Calculated properties

According to optPBE-vdW, cubic Ti4N [Pm-3m, #221] has a Poisson's ratio (Hill average) of 0.280.
According to DFT-PBEsol, the (111) surface of Cr2Pt6B [Fm-3m] (9.2 Å film) has a work function of 5.55 eV.
According to hybrid DFT (HSE06), orthorhombic YIrGe [Pnma, #62] (remark: doubtful: it includes the strain energy of another functional's geometry) has a formation energy of -1.10 eV per atom.
According to hybrid DFT (HSE06), S incorporated on the O sublattice (site 2 of 3) in monoclinic Sr2Hf3O8 [C2/m, #12] (1 of 16 replaced) has a calculated widest gap near the Fermi level of 5.150 eV and a calculated gap between filled and empty levels of 5.150 eV.
According to r2SCAN0, Y3NiAlS7 [P63] has a calculated widest gap near the Fermi level of 3.908 eV, a calculated gap between filled and empty levels of 3.908 eV and a largest spin moment on one atom of 1.569 μB.
According to optB86b-vdW, Bi substituting for Sn (6-fold site) in YV6Sn6 [P6/mmm] (1 in 18) has a density of states within about 0.4 eV of the Fermi level of 0.674 states/eV per atom.
At the r2SCAN+D4 level, a neutral Ga vacancy in Ga4As3Sb [I-42m] (40-atom cell, from the pure elements) shows a formation energy of 3.21 eV.
According to DFT (r2SCAN), the (100) facet of tetragonal LaZn3Al [I4mm, #107] (6.5 Å thick) has a mean distance to the nearest neighbour of 2.647 Å, a distance between the film's outermost nuclei of 4.622 Å and a shortest distance between two atoms of 2.412 Å.
According to hybrid DFT (HSE06), tetragonal PdPb2 [I4/mcm, #140] has a density of states within about 0.2 eV of the Fermi level of 0.435 states/eV per atom.
According to r2SCAN+rVV10, Pb incorporated on the Al sublattice in tetragonal In2AlPSb2 [I-4m2, #119] (1 of 5 replaced) (remark: doubtful: the k-points may have missed a band edge, or a crossing of bands) has a calculated widest gap near the Fermi level of 0.283 eV.
At the hybrid DFT (HSE06) level, Ag incorporated on the Bi sublattice in rhombohedral GeBi2Te4 [R-3m, #166] (1 of 8 replaced) (remark: doubtful: it includes the strain energy of another functional's geometry) shows a substitution energy of 1.45 eV.
At the optB88-vdW level, SrMg2In9 [P4/mmm] shows a density of states within about 0.4 eV of the Fermi level of 0.463 states/eV per atom.
According to DFT (LDA), a two-dimensional (2D) nanosheet of trigonal Mn2NiO8 [P-3, #147] (2 ML) has an ionization energy of 7.69 eV.
At the DFT-PBEsol level, hexagonal MgCu3Ga2 [P63/mmc, #194] shows a density of states within about 0.4 eV of the Fermi level of 0.286 states/eV per atom.
According to hybrid DFT (HSE06), a neutral Ga vacancy defect (site 1 of 3) in monoclinic Ga3AlP2Sb2 [Pm, #6] (supercell of 32 atoms) has a calculated gap between filled and empty levels of 0.000 eV.
At the hybrid DFT (HSE06) level, the (001) facet of orthorhombic Pt4Sn [Imma, #74] (7.3 Å thick) shows a calculated band gap of 0.00 eV.
At the DFT (r2SCAN) level, the (110) facet of tetragonal V3Ru2 [P4/mmm, #123] (8.4 Å thick) shows a work function of 4.69 eV.
At the r2SCAN+rVV10 level, a neutral B vacancy defect (next to 3 N) in orthorhombic B5N4P [Imm2, #44] (supercell of 70 atoms) (remark: doubtful: the cell isn't fully relaxed) shows a calculated widest gap near the Fermi level of 0.341 eV and a calculated gap between filled and empty levels of 0.000 eV.
According to SevenNet-0 (machine-learned potential), PbSnTeS [Pmmm] has a volume of 30.4 Å³ per atom.
At the DFT-PBEsol level, Si substituting for Al (14-fold site) in ScTiCu4Al2 [P4/mmm] (1 in 8) shows a substitution energy of 0.27 eV.
At the DFT-PBEsol level, monoclinic calcium metavanadate (CaV2O6) [C2/c, #15] shows an elastic Debye temperature of 335.4 K.
At the DFT (r2SCAN) level, Sr incorporated on the K sublattice (next to 4 F and 2 H) in tetragonal K2HF [P4/mmm, #123] (1 of 16 replaced) shows a lattice constant a of 3.886 Å, a lattice constant c of 5.494 Å, a mean distance from the doped site to its 6 nearest neighbours of 2.487 Å and a change in volume per atom of 2.866 %.
At the HSEsol level, the (11-20) facet of hexagonal Ti2VC [P63/mmc, #194] (5.9 Å thick) shows a work function of 3.28 eV.
Experimentally, SnPSe3 (P21/c) has a band gap of 1.73 eV (single crystal). According to hybrid DFT (HSE06), monoclinic SnPSe3 [P21/c, #14] has a calculated widest gap near the Fermi level of 2.376 eV and a calculated gap between filled and empty levels of 2.376 eV.
According to DFT (r2SCAN), a neutral Cd vacancy defect (site 2 of 4) in orthorhombic Cd6SSe5 [Cmmm, #65] (24-atom host supercell, chemical potentials taken from the elemental phases) has a formation energy of 2.78 eV.
According to DFT (LDA), neutral Ga on the Mg site in trigonal MgGa2SnO6 [P-3m1, #164] (40-atom host supercell, chemical potentials taken from the elemental phases) (remark: doubtful: it includes the strain energy of another functional's geometry) has a formation energy of 1.47 eV.
At the vdW-DF2 level, Ba incorporated on the Cs sublattice in tetragonal CsAuH3 [I4/mmm, #139] (1 of 6 replaced) shows a calculated widest gap near the Fermi level of 2.166 eV and a calculated gap between filled and empty levels of 0.000 eV.
According to PET-OMat-S (machine-learned potential), cubic TaV2Ru [F-43m, #216] has a shear modulus (Hill average) of 77.79 GPa, a Young's modulus (Hill average) of 208.3 GPa, an elastic constant C11 of 371.9 GPa, an elastic constant C12 of 137.4 GPa, an elastic constant C44 of 58.79 GPa and a Poisson's ratio (Hill average) of 0.339.
According to hybrid DFT (HSE06), a neutral O vacancy defect (2-fold site) in trigonal Ba3MnGe2O8 [P-3m1, #164] (28-atom host supercell, chemical potentials taken from the elemental phases) (remark: doubtful: it includes the strain energy of another functional's geometry) has a formation energy of 3.63 eV.
At the TM level, YAuSi [P-62m] shows a density of states within about 0.2 eV of the Fermi level of 0.187 states/eV per atom.
According to r2SCAN+rVV10, the (10-10) facet of hexagonal CaZnIn [P-62m, #189] (12.6 Å thick) has a surface energy of 0.91 J/m².
At the DFT (r2SCAN) level, a neutral Sn vacancy defect in tetragonal AgGa6Sn [P4/mmm, #123] (supercell of 32 atoms) shows a mean outward shift of the defect site's first shell of neighbours of -0.309 Å and a largest shift of a host atom of 1.006 Å.